Crystal; Space group; Case; Functional; Theoretical lowest direct band-gap energy E_dir [eV]
AlBNP; P3m1; 5 GPa; GW (G₀W₀@PBE); 2.376
MoSSe; -; 2D sheet, εyy = +1.5%, other strain components zero, y in-plane and ⊥ shortest lattice vector; GFN1-xTB (tight binding); 1.285
LaO₆RbSrW; F-43m; -; PBE; 2.632
As₃K₅Sn; P2₁/c; under biaxial strain of +1% in the (001) plane, other dimensions fixed; HSE06@PBE; 1.204